PBEsol+D3 run on Na4TlI5 in Immm, no. 71, (010) slab, film thickness 13.2 Å finished: calculated smallest direct gap = 3.553 eV
hybrid DFT (HSE06) run on Ca2IrSi in R3m, neutral Si vacancy, 28-atom cell, from the pure elements (remark: doubtful: it includes the strain energy of another functional's geometry) finished: defect formation enthalpy ΔHf = 2.2 eV